DFT results

orthorhombic H2O5Sr3V2 in #71 by r2SCAN meta-GGA -> net spin moment 0.00 μ_B/atom
monoclinic FeLaO6SnSr in #7 by r2SCAN+U -> square root of the per-axis mean-square displacement (MSD) of Sr at 0 K 0.040 Å, square root of the per-axis mean-square displacement (MSD) of La at 0 K 0.034 Å, square root of the per-axis mean-square displacement (MSD) of Fe at 0 K 0.038 Å, square root of the per-axis mean-square displacement (MSD) of Sn at 0 K 0.029 Å, square root of the per-axis mean-square displacement (MSD) of O at 0 K 0.058 Å
triclinic C18H20CuN4O6 in #2 by r2SCAN+rVV10 (remark: without LO-TO splitting) -> top zone-centre optical mode 3212 cm⁻¹
monoclinic NaO3RbTi in #15, conduction-band electrons by r2SCAN + spin-orbit coupling -> Seebeck coefficient (1e+18 cm⁻³ doping, 300 K) -618 uV/K, Seebeck coefficient (1e+19 cm⁻³ doping, 300 K) -420 uV/K, Seebeck coefficient (1e+20 cm⁻³ doping, 300 K) -231 uV/K, Seebeck coefficient (1e+21 cm⁻³ doping, 300 K) -83 uV/K
BaNd2Mn2O7 in I4/mmm by r2SCAN+U -> pressure coefficient dω/dp of the highest optical phonon 8.0 cm-1/GPa, Grueneisen coefficient of the highest-lying vibrational mode 2.10, lowest mode gamma of vibrations at 50 cm-1 or higher 0.78, incompressibility 158 GPa
orthorhombic IrO16Ru7 in #71, Ru 3d core level, reference: ruthenium, in space group 194 by r2SCAN meta-GGA -> core-level binding energy referenced to the Fermi level 280.64 eV, core-electron binding energy shift (ΔCEBE) 0.64 eV, initial-state core-level shift 0.67 eV, core-hole screening contribution to the binding energy shift -0.04 eV
orthorhombic Ag2BaSe4Sn in #23, at T = 300 K by r2SCAN+rVV10 -> median phonon MFP for thermal transport 14 nm, median vg (heat carriers) 1.4 km s⁻¹, median lifetime of heat-carrying phonons 8.6 ps
tetragonal AgMn2Ti3 in #123 by r2SCAN meta-GGA -> plasma frequency along the a axis 3.4 eV, plasma frequency ωp along c 3.6 eV